{"formula": "hydroxylated rutile SnO2(110) with 4.7 terminal OH and 4.7 μ-OH per nm²", "case": "reaction O-H* + ZnEt2 → O-ZnEt* + C2H6 (first ligand exchange), slab model with a 1.29 nm² lateral cell", "xc": "r²SCAN+rVV10", "remark": "sensitive to the slab's thickness", "length of the new Zn-O bond in the product [Å]": 1.98}